{"compound": "CaYCo2Si", "space_group": "Imm2, no. 44", "method": "LDA", "calculated bandgap [eV]": 0.00}
{"compound": "Sn2PtS3Se3", "space_group": "P3m1, no. 156", "system": "ε_biax = +1.6% in the (0001) plane", "method": "HSE06+D3", "calculated bandgap [eV]": 0.88}
{"compound": "Mn2SnPb3", "space_group": "Fmm2, no. 42", "system": "+2.4% biaxial strain parallel to (001), zero out-of-plane strain", "method": "PBEsol+DMFT", "calculated bandgap [eV]": 0.00}
{"compound": "LaPdZn", "space_group": "Pnma", "system": "+1% uniaxial strain along [001]", "method": "HSE12s", "calculated bandgap [eV]": 0.00}
{"compound": "CaLaCuS3", "space_group": "Cmcm, no. 63", "method": "HSE06", "calculated bandgap [eV]": 2.23}
{"compound": "MoW3Te8", "space_group": "Imm2, no. 44", "system": "ε_biax = +2% in the (010) plane", "method": "PBE0", "calculated bandgap [eV]": 1.68}
{"compound": "MgHg3Se2Te2", "space_group": "Cmm2, no. 35", "system": "at the lattice parameters of MgCd3Se2Te2", "method": "r2SCAN0", "calculated bandgap [eV]": 1.51}
{"compound": "C18H12N4", "space_group": "P-1", "system": "at 0.5 GPa", "method": "r2SCAN+D3(BJ)-ATM", "calculated bandgap [eV]": 1.60}
{"compound": "kesterite Cu2HgSnSe4", "method": "HSE06", "calculated bandgap [eV]": 0.43, "measured": "Cu2HgSnSe4 (stannite, I-42m): band gap 0.17 eV (300 K, direct)"}
{"compound": "LiCaLuF6", "space_group": "P3", "system": "+0.8% uniaxial strain along [1-100]", "method": "vdW-DF-cx", "calculated bandgap [eV]": 7.95}
{"compound": "Pb4MgSeTe4", "space_group": "I4/mmm", "system": "on the lattice of Pb4CdSeTe4", "method": "HSE06", "calculated bandgap [eV]": 1.36}
{"compound": "Cs3SF", "space_group": "Pm-3m, no. 221", "system": "at the lattice parameters of Rb3SF", "method": "HSE06", "calculated bandgap [eV]": 3.54}
{"compound": "C4H11NO2", "space_group": "P2_1/c, no. 14", "method": "LDA", "calculated bandgap [eV]": 5.05}
{"compound": "WCrPt6", "space_group": "Pmm2, no. 25", "method": "HSE06", "calculated bandgap [eV]": 0.00}
{"compound": "Mg7Zn", "space_group": "P-6m2, no. 187", "method": "BEEF-vdW", "calculated bandgap [eV]": 0.00}
{"compound": "InGa2Sb3N6", "space_group": "Amm2, no. 38", "method": "PBEsol", "calculated bandgap [eV]": 0.00}